Computed values

formula & system & method & remark & transition level above valence band of GaAs (+2/+1) [eV] \\
\hline
missing As atom near the interface of a HfO$_2$ film on GaAs(110) & IF 1, upper (110) GaAs face against HfO$_2$, depth 5.0 Å in GaAs, NN: 4 Ga & HISS & one site in one model; one charge is only metastable; the same calculation in HSE06 missed its lab check & -0.01 \\